harmonic transition-state theory on optB88-vdW//rev-vdW-DF2 gives the elementary step RuHCl₃* + * → RuCl₃* + H* on Ru(0001) (remark: the same calculation in rev-vdW-DF2 missed its lab check on barriers) a log10(k_f/s⁻¹) at 200 °C of 9.3, a log10(k_f/s⁻¹) at 300 °C of 10.2, a log10(k_f/s⁻¹) at 400 °C of 10.8 and a log₁₀(k_−1/s⁻¹), reverse step, per site with θ = 1 for each reacting adsorbate, T = 300 °C of 11.0.
PBE0-D3(BJ) predicts that the gas-phase reaction Zn(NEt2)2 + H2S → Zn(NEt2)(SH) + HNEt2 (remark: not checked against measurements; the reactants first form a complex; the barrier from the reactants' complex may be much higher) has a single-step enthalpy of the transition state relative to separated reactants at 298 K of -15.3 kJ mol⁻¹ and an activation entropy ΔS‡ at 298 K and 1 bar, elementary step, referenced to the isolated reactants of -149 J/(mol K).
r2SCAN-D4//ωB97X-D3(BJ) gives the dissociative attachment process e + ReOF₅ → O⁻ + ReF₅ in the gas phase (remark: not checked against measurements) a thermodynamic energy threshold E_thr at 0 K of 4.10 eV.
HSE06 on r2SCAN+rVV10 geometries predicts that monoclinic (P21/c) ZrO2 with La on 6.25% of the cation sites, Ga on 6.25% of the cation sites and compensating vacancies on 3.12% of the O sites (stress-free, one quasi-random Zr28La2Ga2O62 cell) (remark: not checked against measurements; the polar phase is strongly distorted) has a highest occupied state relative to that of the ferroelectric Pca2_1 phase (anion alignment) of -0.11 eV and a CBM relative to the polar Pca21 phase's CBM, anion-aligned of 0.12 eV.
r2SCAN+rVV10 predicts that polar orthorhombic (Pca21) Hf0.5Zr0.5O2 with Ti on 6.25% of the cation sites ((001) film at +1% biaxial strain, one quasi-random Hf15Zr15Ti2O64 cell, single domain, axis 1 the long one and 3 along the polarization as counted from fluorite) (remark: not checked against measurements) has a piezoelectric constant e33 of -2.20 C/m2, a piezoelectric constant e31 of -3.27 C/m2, a piezoelectric constant e32 of -2.29 C/m2, a piezoelectric constant e15 of -0.60 C/m2 and a piezoelectric constant e24 of 0.55 C/m2.
rev-vdW-DF2//r2SCAN+rVV10 gives Ru(EtCp)2 adsorbed on bare α-MoO3(010) (coverage 0.77 per nm², intact) (remark: not checked against measurements; the gap nearly closes, so it's sensitive to the cell and method) an E_ads (negative for stable adsorption) of -1.03 eV.
optB88-vdW//rev-vdW-DF2 gives the reaction Mo(Cp)* → Mo* + (Cp)* on Mo(111) (remark: the same calculation in rev-vdW-DF2 missed its lab check; DFT didn't follow the whole path) an E_TS − E_IS, with the adsorbed reactant as initial state of 1.19 eV.
r²SCAN gives hexagonal ZnO (P63mc) with Lu substituting for 2.78% of the Zn atoms (1.2×10²¹ cm⁻³) (periodic array of neutral dopants, at the undoped r2SCAN lattice, no spin-orbit coupling) (remark: not checked against measurements) a Fermi energy measured from the bottom of the conduction band of 1.200 eV.
B2GP-PLYP-D3(BJ)//ωB97X-D3(BJ) predicts that the dissociative attachment process e + SnCl₄(NH₃) → Cl⁻ + SnCl₃(NH₃) in the gas phase (remark: not checked against measurements) has a thermodynamic energy threshold E_thr at 0 K of -0.16 eV.
LAK ΔSCF on r2SCAN geometries predicts that an O atom (bonded to 1 Ti at 2.23 Å and 4 Hf at 2.27 to 2.52 Å; 2.2 Å into the amorphous HfO2 from the electrode's outer plane) in a stack of TiN(001)/a-HfO₂/TiN(001) MIM structure (remark: atoms' shifts narrowly missed their lab check; one small model of the interface; the stack has a lower, rebuilt form; the oxide's binding energies are probably too high) has an O 1s BE (vs. E_F, calibrated to one measured line) of 531.32 eV.
HISS + one-dimensional multiphonon theory with HSE06 coupling gives a Fe_In center in cubic In₂O₃ (on the In site with 6 O neighbours at a mean 2.19 Å, net spin 4 μB at charge +1 and 5 μB at charge 0) (remark: the host also self-traps holes; such values missed their lab check badly, and real capture can be far faster) a σ_p (direct multiphonon, 300 K, q = 0) of 3.8e-15 cm².
HSE06 on r2SCAN geometries gives an O atom (bonded to 1 In and 3 Zn; 3.71 Å from the defect) at interstitial H (charge -1; as a hydroxyl; nearest metals Zn at 2.3 Å, Zn at 2.3 Å, Zn at 2.5 Å, In at 2.7 Å and In at 3.1 Å) in amorphous oxide with a metal composition of In:Ga:Zn = 4:2:3 (remark: such values missed their lab check; a learned potential made the glass; it may ionize in a larger cell; metals trap two of the electrons, and in HSE06 such forms are almost never as stable as charge +1) a ¹⁷O quadrupolar coupling constant C_Q of -3.07 MHz.
HSE06 gives H_i point defect near the interface of a-ZrO₂ on a-Al₂O₃ (5.8 Å into the amorphous ZrO2 from interface 2, bonded to 1 O at charge +1, bonded to 2 Zr at charge -1) (remark: one site in one model; this method missed its lab check) an E(+1/-1) − E_V, with E_V of amorphous ZrO₂ of 4.01 eV, an E_c − E(+1/-1), amorphous ZrO₂ of 1.06 eV, an E(+1/-1) − E_V, with E_V of amorphous Al₂O₃ of 3.64 eV and an E_c − E(+1/-1), amorphous Al₂O₃ of 1.80 eV.
HSE06 predicts that In on Hf's site near the interface of amorphous HfO2 on amorphous InGaZn4O7 (1.1 Å into the amorphous HfO2 from interface 1, at a site bonded to 7 O) (remark: one site in one model; the glass itself may hold the carrier; this method missed its lab check) has a vertical transition level relative to the a-InGaZn₄O₇ valence band maximum, q = 0 → -1 of 1.90 eV, a structural relaxation energy after vertical charging, q = 0 to q = -1 of 1.39 eV and a ΔQ (0/-1) of 5.2 amu^½ Å.
RPBE//rev-vdW-DF2 gives the reaction WCl5* + BH2* → WCl4* + BH2Cl* on W(110) (remark: only an estimate, as no saddle converged) an E_act vs. separately adsorbed reactants of 0.02 eV.
r2SCAN+rVV10 gives the reaction Al(CH3)3(g) + H* → Al(CH3)2* + CH4(g) (exchange with a surface group; the two bonds swap partners) at a surface Si atom at a step's edge on H-covered (0001̄) surface of the 4H polytype of SiC, with bilayer steps (2.62 nm² cell) a transition-state interatomic distance of the Al–Si bond made in the reaction of 2.75 Å, a transition-state interatomic distance of the C–H bond made in the reaction of 1.54 Å, a transition-state interatomic distance of the Al–C bond broken in the reaction of 2.14 Å, a transition-state interatomic distance of the Si–H bond broken in the reaction of 2.01 Å and a lower bound on ν_imag at the transition state of 1263 cm⁻¹.
ωB97M-V//ωB97X-D3(BJ) predicts that the gas-phase dissociative electron attachment e⁻ + WOCl4(SMe2) → WCl4(SMe2)⁻ + O (remark: not checked against measurements) has a thermodynamic energy threshold E_thr at 0 K of 3.27 eV.
HSE06 gives a Mo_Al center in Al7 Ga1 N8 in No. 8 (an ordered alloy, on the 4b site with 4 N neighbours at a mean 1.89 Å) a maximum stable charge state, q_max of 3 e.
B3LYP-D4/C-PCM with no outer waters predicts that aqueous C6H21N4³⁺ (singlet, protonated at amine N ×3; ligand, in any protonation state: triethylenetetramine) has a highest vibrational wavenumber in the harmonic approximation of 3504 cm⁻¹.
transition-state theory on r2SCAN-D4//PBE0-D3(BJ) predicts that the gas-phase reaction SeBr2 + NH3 → SeBr(NH2) + HBr (remark: not checked against measurements; the saddle lies below the separated products; the barrier from the reactants' complex may be much higher) has a log10 of the reaction frequency per molecule (s⁻¹) in 100 Pa of co-reactant at 200 °C of 0.3, a log10 of the reaction frequency per molecule (s⁻¹) in 100 Pa of co-reactant at 300 °C of 0.6 and a log10 of the reaction frequency per molecule (s⁻¹) in 100 Pa of co-reactant at 400 °C of 0.9.
CCSD(T)//ωB97X-D3(BJ) gives gas-phase silyl group transfer between Pt(CH₃)₂(CO)₂ and SiH₄ producing Pt(SiH₃)(CH₃)(CO)₂ and CH₄ (remark: not checked against measurements) a Δ_rH(298 K) of -83.8 kJ mol⁻¹.
RPBE//rev-vdW-DF2 gives SiCl₂F* → SiCl₂* + F* on C49 TiSi₂(021) (Si-terminated, a < c < b setting) an E_TS − E_IS, with the adsorbed reactant as initial state of 0.84 eV.
optB88-vdW//rev-vdW-DF2 gives (CH₃)₃CN* → CH₃C(CH₂)(CH₃)N* + H* on the Mo/Si-terminated (110) surface of tetragonal MoSi₂ (remark: the same calculation in rev-vdW-DF2 missed its lab check) an E_TS − E_IS, with the adsorbed reactant as initial state of 1.21 eV.
ωB97M-V//ωB97X-D3(BJ) predicts that the gas-phase silylation NiCp2 + SiH4 → Ni(SiH3)Cp + CpH (remark: not checked against measurements) has a Δ_rH(298 K) of 146.4 kJ mol⁻¹, a reaction Gibbs free energy (T = 100 °C, p = 1 bar) of 120.0 kJ mol⁻¹, a reaction Gibbs free energy (T = 200 °C, p = 1 bar) of 113.3 kJ mol⁻¹, a reaction Gibbs free energy (T = 300 °C, p = 1 bar) of 106.7 kJ mol⁻¹ and a reaction Gibbs free energy (T = 400 °C, p = 1 bar) of 100.1 kJ mol⁻¹.